Relaxed structures from a DFT study of SiHCl3 adsorbed on chlorinated rutile TiO2(110), with 2.6 terminal Cl and 2.6 bridging Cl per nm²

They can include metastable forms and reference structures, such as a clean host or a free molecule. Learned potentials proposed many of the starting structures, and made any amorphous part.

A slab (Cl9H13O75SiTi36), relaxed in r2SCAN+rVV10 with the first 54 atoms held:
134
Lattice="10.9719 0 0 3.3121 10.4601 0 0 0 32" pbc="T T F"
H 0.694 0.504 5
H 3.074 2.247 5
H 5.455 3.991 5
H 7.835 5.734 5
H 10.216 7.477 5
H 12.597 9.221 5
H 6.2 1.511 5.433
O 2.484 1.582 5.391
O 4.865 3.325 5.391
H 8.581 3.255 5.433
H 10.962 4.998 5.433
O 7.245 5.068 5.391
H 2.371 6.741 5.433
O 9.626 6.812 5.391
H 4.751 8.485 5.433
O 12.007 8.555 5.391
H 7.132 10.228 5.433
O 3.415 10.299 5.391
O 6.676 0.872 6.001
O 9.057 2.615 6.001
O 11.438 4.358 6.001
O 2.846 6.102 6.001
O 5.227 7.845 6.001
O 7.608 9.588 6.001
Ti 0 0 7.27
Ti 5.486 0 7.27
O 9.032 0.152 7.27
O 4.321 1.591 7.27
Ti 2.381 1.743 7.27
Ti 7.867 1.743 7.27
O 11.413 1.895 7.27
O 6.701 3.335 7.27
Ti 4.761 3.487 7.27
Ti 10.247 3.487 7.27
O 2.821 3.639 7.27
O 9.082 5.078 7.27
Ti 1.656 5.23 7.27
Ti 7.142 5.23 7.27
O 5.202 5.382 7.27
O 11.463 6.821 7.27
Ti 4.037 6.973 7.27
Ti 9.523 6.973 7.27
O 7.583 7.125 7.27
O 2.871 8.565 7.27
Ti 6.417 8.717 7.27
Ti 11.903 8.717 7.27
O 9.963 8.869 7.27
O 5.252 10.308 7.27
O 6.676 0.872 8.538
O 9.057 2.615 8.538
O 11.438 4.358 8.538
O 2.846 6.102 8.538
O 5.227 7.845 8.538
O 7.608 9.588 8.538
O 0.031 0.004 9.275
O 2.41 1.741 9.306
O 4.761 3.455 9.294
O 7.163 5.218 9.275
O 9.546 6.971 9.284
O 11.915 8.707 9.277
Ti 5.909 4.308 10.441
Ti 13.115 9.577 10.373
O 8.629 0.71 10.531
Ti 1.288 0.927 10.508
O 10.998 2.452 10.541
O 7.138 2.752 10.544
O 2.417 4.202 10.544
O 9.504 4.489 10.541
O 4.802 5.948 10.527
Ti 8.357 6.123 10.483
O 11.894 6.247 10.53
O 7.18 7.688 10.532
O 3.299 7.994 10.53
O 9.566 9.438 10.542
Ti 7.608 9.594 10.53
O 5.687 9.732 10.541
Ti 6.701 0.846 10.569
O 4.764 1.009 10.572
Ti 9.07 2.625 10.551
Ti 11.463 4.347 10.596
Ti 2.861 6.094 10.553
Ti 10.673 7.778 10.598
Ti 3.599 2.618 10.728
Ti 5.234 7.836 10.651
O 4.801 3.5 11.831
O 7.169 5.218 11.769
O 9.536 6.962 11.809
O 11.926 8.721 11.802
O 3.307 10.441 11.804
O 2.383 1.721 11.853
O 11.461 4.361 12.502
O 2.851 6.106 12.492
O 5.227 7.852 12.543
O 7.606 9.568 12.507
O 6.716 0.871 12.575
O 9.072 2.587 12.568
Ti 7.164 5.229 13.539
Ti 11.885 8.727 13.601
Ti 3.323 10.448 13.585
Ti 7.888 1.76 13.686
O 6.749 3.348 13.828
O 9.084 5.08 13.828
O 5.263 5.398 13.771
Ti 3.939 6.902 13.804
O 7.586 7.087 13.827
Ti 6.474 8.739 13.825
O 9.989 8.861 13.841
O 9.045 0.136 13.88
O 4.348 1.604 13.865
O 11.409 1.86 13.854
O 2.857 3.603 13.856
Ti 10.403 3.572 13.866
O 11.475 6.863 13.88
O 2.857 8.574 13.879
O 5.218 10.274 13.851
Ti 8.688 10.403 13.873
Ti 2.388 1.73 14.041
Ti 4.786 3.522 14.014
Ti 1.696 5.232 13.954
Ti 9.536 6.954 14.049
O 11.479 4.371 15.034
O 2.883 6.085 15.009
O 7.59 9.566 14.998
Cl 6.672 0.801 15.645
Cl 9.078 2.694 15.643
Cl 5.276 7.77 15.66
H 11.822 8.637 15.922
Cl 4.92 3.723 16.221
Cl 2.343 1.667 16.25
Cl 9.467 6.949 16.272
Cl 14.01 10.245 16.784
Si 12.527 8.901 17.195
Cl 2.326 7.188 17.91
Cl 11.24 9.697 18.524

A slab (Cl9H13O75SiTi36), relaxed in r2SCAN+rVV10 with the first 54 atoms held:
134
Lattice="10.9719 0 0 3.3121 10.4601 0 0 0 32" pbc="T T F"
H 0.694 0.504 5
H 3.074 2.247 5
H 5.455 3.991 5
H 7.835 5.734 5
H 10.216 7.477 5
H 12.597 9.221 5
H 6.2 1.511 5.433
O 2.484 1.582 5.391
O 4.865 3.325 5.391
H 8.581 3.255 5.433
H 10.962 4.998 5.433
O 7.245 5.068 5.391
H 2.371 6.741 5.433
O 9.626 6.812 5.391
H 4.751 8.485 5.433
O 12.007 8.555 5.391
H 7.132 10.228 5.433
O 3.415 10.299 5.391
O 6.676 0.872 6.001
O 9.057 2.615 6.001
O 11.438 4.358 6.001
O 2.846 6.102 6.001
O 5.227 7.845 6.001
O 7.608 9.588 6.001
Ti 0 0 7.27
Ti 5.486 0 7.27
O 9.032 0.152 7.27
O 4.321 1.591 7.27
Ti 2.381 1.743 7.27
Ti 7.867 1.743 7.27
O 11.413 1.895 7.27
O 6.701 3.335 7.27
Ti 4.761 3.487 7.27
Ti 10.247 3.487 7.27
O 2.821 3.639 7.27
O 9.082 5.078 7.27
Ti 1.656 5.23 7.27
Ti 7.142 5.23 7.27
O 5.202 5.382 7.27
O 11.463 6.821 7.27
Ti 4.037 6.973 7.27
Ti 9.523 6.973 7.27
O 7.583 7.125 7.27
O 2.871 8.565 7.27
Ti 6.417 8.717 7.27
Ti 11.903 8.717 7.27
O 9.963 8.869 7.27
O 5.252 10.308 7.27
O 6.676 0.872 8.538
O 9.057 2.615 8.538
O 11.438 4.358 8.538
O 2.846 6.102 8.538
O 5.227 7.845 8.538
O 7.608 9.588 8.538
O 2.417 1.744 9.299
O 4.763 3.456 9.294
O 7.164 5.218 9.276
O 9.549 6.971 9.29
O 11.908 8.702 9.282
O 3.34 10.458 9.268
Ti 5.91 4.306 10.445
Ti 13.109 9.57 10.37
O 8.629 0.708 10.53
Ti 1.294 0.927 10.489
O 10.999 2.453 10.536
O 7.139 2.75 10.544
O 2.417 4.203 10.543
O 9.503 4.488 10.543
O 4.801 5.946 10.524
Ti 8.357 6.121 10.478
O 11.895 6.248 10.535
O 7.182 7.687 10.53
O 3.297 7.992 10.532
O 9.567 9.437 10.545
Ti 7.611 9.595 10.53
O 5.687 9.732 10.539
Ti 6.702 0.846 10.573
O 4.767 1.01 10.571
Ti 9.072 2.622 10.551
Ti 11.462 4.347 10.593
Ti 2.861 6.093 10.555
Ti 5.236 7.832 10.645
Ti 10.675 7.782 10.619
Ti 3.601 2.621 10.731
O 2.383 1.722 11.842
O 4.803 3.5 11.835
O 7.166 5.212 11.771
O 9.532 6.96 11.82
O 11.925 8.718 11.826
O 14.274 10.452 11.771
O 11.463 4.365 12.502
O 2.855 6.097 12.497
O 5.232 7.837 12.535
O 7.618 9.573 12.502
O 6.722 0.869 12.583
O 9.066 2.583 12.57
Ti 7.161 5.224 13.54
Ti 3.329 10.454 13.537
Ti 11.905 8.713 13.641
Ti 7.891 1.752 13.698
O 11.412 1.865 13.819
O 9.08 5.072 13.831
O 5.262 5.393 13.794
Ti 3.944 6.902 13.806
O 7.573 7.085 13.804
O 2.889 8.581 13.823
Ti 6.479 8.736 13.8
O 5.221 10.277 13.81
O 9.065 0.132 13.894
O 4.342 1.601 13.875
O 6.751 3.342 13.851
O 2.856 3.6 13.867
Ti 10.395 3.582 13.858
O 11.467 6.855 13.901
O 9.998 8.86 13.854
Ti 8.691 10.403 13.89
Ti 2.374 1.722 14.042
Ti 4.788 3.509 14.033
Ti 1.705 5.221 13.953
Ti 9.531 6.966 14.035
O 11.48 4.367 15.032
O 2.873 6.1 15.019
O 7.586 9.558 14.993
Cl 5.249 7.827 15.648
Cl 6.666 0.802 15.657
Cl 9.121 2.643 15.651
Cl 2.249 1.598 16.247
Cl 4.88 3.698 16.239
Cl 9.341 6.949 16.252
Cl 12.358 8.822 16.56
H 12.006 5.955 17.024
Si 12.436 7.131 17.774
Cl 3.361 6.923 18.437
Cl 11.211 7.494 19.343

A slab (Cl9H13O75SiTi36), relaxed in r2SCAN+rVV10 with the first 54 atoms held:
134
Lattice="10.9719 0 0 3.3121 10.4601 0 0 0 32" pbc="T T F"
H 0.694 0.504 5
H 3.074 2.247 5
H 5.455 3.991 5
H 7.835 5.734 5
H 10.216 7.477 5
H 12.597 9.221 5
H 6.2 1.511 5.433
O 2.484 1.582 5.391
O 4.865 3.325 5.391
H 8.581 3.255 5.433
H 10.962 4.998 5.433
O 7.245 5.068 5.391
H 2.371 6.741 5.433
O 9.626 6.812 5.391
H 4.751 8.485 5.433
O 12.007 8.555 5.391
H 7.132 10.228 5.433
O 3.415 10.299 5.391
O 6.676 0.872 6.001
O 9.057 2.615 6.001
O 11.438 4.358 6.001
O 2.846 6.102 6.001
O 5.227 7.845 6.001
O 7.608 9.588 6.001
Ti 0 0 7.27
Ti 5.486 0 7.27
O 9.032 0.152 7.27
O 4.321 1.591 7.27
Ti 2.381 1.743 7.27
Ti 7.867 1.743 7.27
O 11.413 1.895 7.27
O 6.701 3.335 7.27
Ti 4.761 3.487 7.27
Ti 10.247 3.487 7.27
O 2.821 3.639 7.27
O 9.082 5.078 7.27
Ti 1.656 5.23 7.27
Ti 7.142 5.23 7.27
O 5.202 5.382 7.27
O 11.463 6.821 7.27
Ti 4.037 6.973 7.27
Ti 9.523 6.973 7.27
O 7.583 7.125 7.27
O 2.871 8.565 7.27
Ti 6.417 8.717 7.27
Ti 11.903 8.717 7.27
O 9.963 8.869 7.27
O 5.252 10.308 7.27
O 6.676 0.872 8.538
O 9.057 2.615 8.538
O 11.438 4.358 8.538
O 2.846 6.102 8.538
O 5.227 7.845 8.538
O 7.608 9.588 8.538
O 2.415 1.742 9.301
O 4.762 3.454 9.293
O 7.165 5.217 9.274
O 9.551 6.972 9.289
O 11.91 8.703 9.283
O 3.34 10.458 9.271
Ti 5.91 4.308 10.442
Ti 13.11 9.572 10.374
O 8.628 0.708 10.529
Ti 1.292 0.925 10.493
O 11 2.452 10.535
Ti 9.072 2.62 10.549
O 7.138 2.75 10.545
O 2.418 4.202 10.541
O 9.504 4.488 10.544
O 4.801 5.946 10.524
Ti 8.362 6.12 10.477
O 11.895 6.248 10.535
O 7.182 7.687 10.53
O 3.297 7.992 10.532
O 9.567 9.437 10.544
Ti 7.611 9.591 10.529
O 5.688 9.732 10.54
Ti 6.699 0.847 10.573
O 4.766 1.009 10.572
Ti 11.464 4.346 10.592
Ti 2.859 6.094 10.557
Ti 5.236 7.832 10.645
Ti 10.677 7.783 10.619
Ti 3.601 2.619 10.73
O 2.382 1.721 11.847
O 4.801 3.5 11.833
O 7.163 5.215 11.765
O 9.532 6.962 11.815
O 11.925 8.722 11.83
O 14.277 10.448 11.78
O 11.47 4.362 12.499
O 2.851 6.1 12.497
O 5.23 7.842 12.536
O 7.618 9.57 12.505
O 6.722 0.862 12.582
O 9.071 2.575 12.564
Ti 7.162 5.223 13.533
Ti 3.332 10.45 13.549
Ti 11.9 8.72 13.645
Ti 7.891 1.753 13.691
O 11.413 1.86 13.838
O 6.75 3.34 13.833
Ti 10.402 3.577 13.848
O 9.082 5.069 13.805
O 5.263 5.393 13.784
Ti 3.944 6.894 13.806
O 7.576 7.083 13.806
Ti 6.48 8.735 13.8
O 5.221 10.273 13.826
O 9.063 0.136 13.902
O 4.346 1.598 13.872
O 2.856 3.596 13.867
O 11.471 6.855 13.894
O 2.883 8.583 13.855
O 9.995 8.854 13.868
Ti 8.694 10.397 13.894
Ti 2.383 1.726 14.041
Ti 4.787 3.51 14.024
Ti 1.698 5.23 13.964
Ti 9.531 6.951 14.044
O 11.474 4.364 15.03
O 2.885 6.086 15.017
O 7.586 9.556 14.996
Cl 9.095 2.684 15.636
Cl 6.669 0.804 15.659
Cl 5.261 7.802 15.651
Cl 4.906 3.7 16.229
H 10.845 0.071 16.262
Cl 2.296 1.615 16.255
Cl 9.356 6.871 16.253
Cl 12.163 8.5 16.586
Si 13.468 9.875 17.388
Cl 9.105 0.746 18.479
Cl 3.806 8.925 18.588

A slab (Cl9H13O75SiTi36), relaxed in r2SCAN+rVV10 with the first 54 atoms held:
134
Lattice="10.9719 0 0 3.3121 10.4601 0 0 0 32" pbc="T T F"
H 0.694 0.504 5
H 3.074 2.247 5
H 5.455 3.991 5
H 7.835 5.734 5
H 10.216 7.477 5
H 12.597 9.221 5
H 6.2 1.511 5.433
O 2.484 1.582 5.391
O 4.865 3.325 5.391
H 8.581 3.255 5.433
H 10.962 4.998 5.433
O 7.245 5.068 5.391
H 2.371 6.741 5.433
O 9.626 6.812 5.391
H 4.751 8.485 5.433
O 12.007 8.555 5.391
H 7.132 10.228 5.433
O 3.415 10.299 5.391
O 6.676 0.872 6.001
O 9.057 2.615 6.001
O 11.438 4.358 6.001
O 2.846 6.102 6.001
O 5.227 7.845 6.001
O 7.608 9.588 6.001
Ti 0 0 7.27
Ti 5.486 0 7.27
O 9.032 0.152 7.27
O 4.321 1.591 7.27
Ti 2.381 1.743 7.27
Ti 7.867 1.743 7.27
O 11.413 1.895 7.27
O 6.701 3.335 7.27
Ti 4.761 3.487 7.27
Ti 10.247 3.487 7.27
O 2.821 3.639 7.27
O 9.082 5.078 7.27
Ti 1.656 5.23 7.27
Ti 7.142 5.23 7.27
O 5.202 5.382 7.27
O 11.463 6.821 7.27
Ti 4.037 6.973 7.27
Ti 9.523 6.973 7.27
O 7.583 7.125 7.27
O 2.871 8.565 7.27
Ti 6.417 8.717 7.27
Ti 11.903 8.717 7.27
O 9.963 8.869 7.27
O 5.252 10.308 7.27
O 6.676 0.872 8.538
O 9.057 2.615 8.538
O 11.438 4.358 8.538
O 2.846 6.102 8.538
O 5.227 7.845 8.538
O 7.608 9.588 8.538
O 0.029 0 9.269
O 2.415 1.745 9.3
O 4.762 3.457 9.295
O 7.163 5.219 9.276
O 9.548 6.97 9.289
O 11.909 8.703 9.28
Ti 5.91 4.309 10.444
Ti 13.11 9.573 10.367
O 8.629 0.709 10.53
Ti 1.295 0.928 10.492
O 10.999 2.454 10.538
Ti 9.071 2.622 10.549
O 7.138 2.751 10.544
O 2.417 4.204 10.544
O 9.503 4.488 10.543
O 4.8 5.947 10.526
Ti 8.359 6.122 10.483
O 11.895 6.248 10.534
O 7.181 7.688 10.532
O 3.297 7.993 10.53
O 9.567 9.438 10.544
Ti 7.61 9.595 10.527
O 5.688 9.733 10.539
Ti 6.699 0.848 10.575
O 4.766 1.011 10.57
Ti 11.462 4.347 10.597
Ti 2.857 6.095 10.556
Ti 5.235 7.832 10.643
Ti 10.671 7.782 10.615
Ti 3.602 2.623 10.732
O 2.383 1.723 11.844
O 4.802 3.501 11.836
O 7.167 5.211 11.771
O 9.532 6.961 11.815
O 11.927 8.717 11.822
O 14.274 10.449 11.773
O 11.462 4.37 12.503
O 2.852 6.1 12.501
O 5.228 7.841 12.535
O 7.62 9.578 12.502
O 6.72 0.872 12.583
O 9.063 2.585 12.569
Ti 7.163 5.226 13.541
Ti 3.327 10.455 13.54
Ti 11.905 8.713 13.63
Ti 7.892 1.754 13.698
O 11.409 1.865 13.817
O 9.079 5.076 13.837
O 5.262 5.396 13.794
Ti 3.943 6.9 13.805
O 7.572 7.088 13.8
O 2.885 8.583 13.839
Ti 6.48 8.743 13.79
O 5.219 10.278 13.813
O 9.061 0.131 13.893
O 4.341 1.603 13.879
O 6.75 3.344 13.853
O 2.854 3.603 13.87
Ti 10.392 3.584 13.855
O 11.466 6.857 13.904
O 10 8.863 13.858
Ti 8.693 10.406 13.895
Ti 2.372 1.73 14.043
Ti 4.785 3.512 14.032
Ti 1.697 5.231 13.967
Ti 9.526 6.971 14.059
O 11.476 4.362 15.032
O 2.875 6.107 15.025
O 7.584 9.56 14.991
Cl 5.264 7.823 15.648
Cl 6.668 0.8 15.662
Cl 9.12 2.642 15.65
Cl 2.243 1.605 16.248
Cl 4.879 3.703 16.241
Cl 9.338 6.96 16.259
Cl 12.321 8.808 16.653
H 3.562 7.235 17.664
Cl 12.126 5.682 17.919
Si 13.123 7.43 17.984
Cl 12.929 8.282 19.812

A slab (Cl9H13O75SiTi36), relaxed in r2SCAN+rVV10 with the first 54 atoms held:
134
Lattice="10.9719 0 0 3.3121 10.4601 0 0 0 32" pbc="T T F"
H 0.694 0.504 5
H 3.074 2.247 5
H 5.455 3.991 5
H 7.835 5.734 5
H 10.216 7.477 5
H 12.597 9.221 5
H 6.2 1.511 5.433
O 2.484 1.582 5.391
O 4.865 3.325 5.391
H 8.581 3.255 5.433
H 10.962 4.998 5.433
O 7.245 5.068 5.391
H 2.371 6.741 5.433
O 9.626 6.812 5.391
H 4.751 8.485 5.433
O 12.007 8.555 5.391
H 7.132 10.228 5.433
O 3.415 10.299 5.391
O 6.676 0.872 6.001
O 9.057 2.615 6.001
O 11.438 4.358 6.001
O 2.846 6.102 6.001
O 5.227 7.845 6.001
O 7.608 9.588 6.001
Ti 0 0 7.27
Ti 5.486 0 7.27
O 9.032 0.152 7.27
O 4.321 1.591 7.27
Ti 2.381 1.743 7.27
Ti 7.867 1.743 7.27
O 11.413 1.895 7.27
O 6.701 3.335 7.27
Ti 4.761 3.487 7.27
Ti 10.247 3.487 7.27
O 2.821 3.639 7.27
O 9.082 5.078 7.27
Ti 1.656 5.23 7.27
Ti 7.142 5.23 7.27
O 5.202 5.382 7.27
O 11.463 6.821 7.27
Ti 4.037 6.973 7.27
Ti 9.523 6.973 7.27
O 7.583 7.125 7.27
O 2.871 8.565 7.27
Ti 6.417 8.717 7.27
Ti 11.903 8.717 7.27
O 9.963 8.869 7.27
O 5.252 10.308 7.27
O 6.676 0.872 8.538
O 9.057 2.615 8.538
O 11.438 4.358 8.538
O 2.846 6.102 8.538
O 5.227 7.845 8.538
O 7.608 9.588 8.538
O 4.787 3.456 9.339
O 7.155 5.192 9.329
O 9.53 6.942 9.297
O 11.935 8.708 9.286
O 3.372 10.458 9.308
O 2.412 1.715 9.35
Ti 10.743 7.841 10.396
O 8.625 0.709 10.544
Ti 6.697 0.864 10.464
Ti 9.082 2.609 10.493
O 2.417 4.192 10.533
Ti 11.463 4.336 10.542
O 4.803 5.936 10.539
Ti 8.303 6.048 10.482
Ti 2.842 6.087 10.511
O 11.888 6.242 10.533
O 7.192 7.681 10.516
Ti 5.242 7.803 10.472
O 9.571 9.428 10.546
Ti 7.626 9.569 10.458
Ti 13.214 9.649 10.504
Ti 1.253 0.877 10.644
O 4.767 0.993 10.592
O 11.004 2.452 10.565
Ti 3.566 2.582 10.617
O 7.144 2.751 10.594
Ti 5.881 4.283 10.581
O 9.506 4.49 10.567
O 3.32 7.98 10.559
O 5.698 9.707 10.602
O 9.53 6.973 11.837
O 11.925 8.689 11.767
O 14.274 10.45 11.848
O 2.405 1.722 11.9
O 4.787 3.474 11.886
O 7.171 5.282 11.904
O 11.477 4.351 12.527
O 2.852 6.022 12.495
O 6.701 0.884 12.613
O 9.085 2.597 12.602
O 5.302 7.748 12.555
O 7.65 9.517 12.566
Ti 11.958 8.706 13.526
Ti 9.673 6.928 13.63
Ti 6.32 8.774 13.595
Ti 7.975 1.772 13.734
Ti 7.15 5.149 13.733
Ti 3.911 6.821 13.748
O 10.017 8.867 13.749
Ti 8.874 10.431 13.71
O 9.005 0.122 13.785
Ti 10.419 3.58 13.835
O 9.109 5.112 13.844
O 11.52 6.844 13.845
O 2.879 8.521 13.759
O 5.239 10.241 13.791
O 4.365 1.507 13.852
O 11.436 1.857 13.892
O 6.769 3.336 13.879
O 2.852 3.562 13.895
O 5.258 5.365 13.855
Ti 2.409 1.717 13.97
Ti 4.778 3.448 13.994
Ti 1.708 5.173 13.988
Ti 14.243 10.454 13.957
O 7.649 7.205 14.23
O 2.887 6.079 15.022
O 11.466 4.362 15.062
O 7.62 9.319 15.261
Cl 6.644 0.69 15.65
Cl 5.205 7.88 15.631
Cl 9.068 2.645 15.651
H 7.258 9.972 15.898
Si 7.675 7.612 15.955
Cl 2.508 1.393 16.212
Cl 4.82 3.518 16.21
Cl 9.775 7.339 16.218
Cl 13.999 10.245 16.176
Cl 7.229 5.521 16.358
Cl 7.302 8.317 17.884

A slab (Cl9H13O75SiTi36, net moment 2 μB), relaxed in r2SCAN+rVV10 with the first 54 atoms held:
134
Lattice="10.9719 0 0 3.3121 10.4601 0 0 0 32" pbc="T T F"
H 0.694 0.504 5
H 3.074 2.247 5
H 5.455 3.991 5
H 7.835 5.734 5
H 10.216 7.477 5
H 12.597 9.221 5
H 6.2 1.511 5.433
O 2.484 1.582 5.391
O 4.865 3.325 5.391
H 8.581 3.255 5.433
H 10.962 4.998 5.433
O 7.245 5.068 5.391
H 2.371 6.741 5.433
O 9.626 6.812 5.391
H 4.751 8.485 5.433
O 12.007 8.555 5.391
H 7.132 10.228 5.433
O 3.415 10.299 5.391
O 6.676 0.872 6.001
O 9.057 2.615 6.001
O 11.438 4.358 6.001
O 2.846 6.102 6.001
O 5.227 7.845 6.001
O 7.608 9.588 6.001
Ti 0 0 7.27
Ti 5.486 0 7.27
O 9.032 0.152 7.27
O 4.321 1.591 7.27
Ti 2.381 1.743 7.27
Ti 7.867 1.743 7.27
O 11.413 1.895 7.27
O 6.701 3.335 7.27
Ti 4.761 3.487 7.27
Ti 10.247 3.487 7.27
O 2.821 3.639 7.27
O 9.082 5.078 7.27
Ti 1.656 5.23 7.27
Ti 7.142 5.23 7.27
O 5.202 5.382 7.27
O 11.463 6.821 7.27
Ti 4.037 6.973 7.27
Ti 9.523 6.973 7.27
O 7.583 7.125 7.27
O 2.871 8.565 7.27
Ti 6.417 8.717 7.27
Ti 11.903 8.717 7.27
O 9.963 8.869 7.27
O 5.252 10.308 7.27
O 6.676 0.872 8.538
O 9.057 2.615 8.538
O 11.438 4.358 8.538
O 2.846 6.102 8.538
O 5.227 7.845 8.538
O 7.608 9.588 8.538
O 0.053 0.001 9.305
O 2.41 1.722 9.348
O 4.783 3.459 9.336
O 7.153 5.201 9.327
O 9.524 6.948 9.296
O 11.929 8.716 9.284
Ti 10.739 7.847 10.394
Ti 7.624 9.576 10.447
Ti 6.693 0.868 10.452
Ti 9.078 2.612 10.488
O 2.415 4.194 10.537
Ti 11.458 4.339 10.546
O 4.8 5.937 10.54
Ti 2.838 6.093 10.512
Ti 8.299 6.053 10.486
O 11.882 6.248 10.527
O 7.188 7.681 10.522
Ti 5.24 7.806 10.467
O 9.57 9.43 10.548
Ti 13.212 9.655 10.51
O 8.625 0.713 10.55
Ti 1.252 0.88 10.64
O 4.762 0.996 10.594
O 11.004 2.455 10.564
Ti 3.561 2.587 10.621
O 7.141 2.758 10.588
Ti 5.878 4.286 10.58
O 9.503 4.496 10.569
O 3.316 7.985 10.559
O 5.693 9.711 10.598
O 9.527 6.978 11.835
O 11.923 8.689 11.765
O 14.274 10.455 11.846
O 2.402 1.723 11.897
O 4.786 3.478 11.883
O 7.168 5.283 11.902
O 11.471 4.358 12.524
O 2.846 6.031 12.494
O 6.696 0.892 12.61
O 9.08 2.606 12.6
O 5.296 7.756 12.552
O 7.644 9.526 12.563
Ti 11.954 8.712 13.526
Ti 9.669 6.933 13.631
Ti 6.317 8.781 13.591
Ti 7.97 1.775 13.728
Ti 7.142 5.153 13.734
Ti 3.908 6.826 13.748
O 10.012 8.874 13.747
Ti 8.871 10.436 13.708
O 9.001 0.13 13.783
Ti 10.413 3.584 13.837
O 9.105 5.12 13.844
O 11.516 6.85 13.848
O 2.876 8.526 13.759
O 5.233 10.245 13.795
O 4.361 1.511 13.854
O 11.428 1.864 13.89
O 6.766 3.341 13.881
O 2.846 3.57 13.89
O 5.253 5.373 13.853
Ti 2.404 1.724 13.975
Ti 4.773 3.449 13.998
Ti 1.704 5.178 13.987
Ti 14.24 10.458 13.963
O 7.643 7.213 14.229
O 2.883 6.085 15.021
O 11.462 4.367 15.061
O 7.613 9.326 15.26
Cl 6.642 0.695 15.648
Cl 9.065 2.652 15.649
Cl 5.199 7.886 15.63
H 7.252 9.979 15.897
Si 7.667 7.617 15.953
Cl 2.497 1.405 16.216
Cl 4.814 3.526 16.214
Cl 9.768 7.346 16.217
Cl 13.988 10.251 16.18
Cl 7.223 5.526 16.355
Cl 7.294 8.32 17.883
